Simulation summary

Ba3Ge2C6H3 in R3m; DFT-r2SCAN; formation energy per atom: -0.37 eV per atom
CeSrN2 in R-3m; DFT-r2SCAN; formation energy per atom: -1.40 eV per atom
Ir2NbB2 in P31; DFT-r2SCAN; formation energy per atom: -0.54 eV per atom
MgCaSi in F-43m; r2SCAN+rVV10; formation energy per atom: -0.41 eV per atom
SnSO4Br2 in P-1; r2SCAN+rVV10; formation energy per atom: -1.27 eV per atom
Zn2NH2As in Cmcm; DFT-r2SCAN; formation energy per atom: -0.23 eV per atom
HgWO4 in I41/amd; DFT-HSE06; formation energy per atom: -1.43 eV per atom [observed: HgWO4 (C2/c): formation enthalpy -937 kJ/mol (298 K)]
Sr2Ru2Rh3B4 in Fmmm; DFT-PBEsol; formation energy per atom: -0.46 eV per atom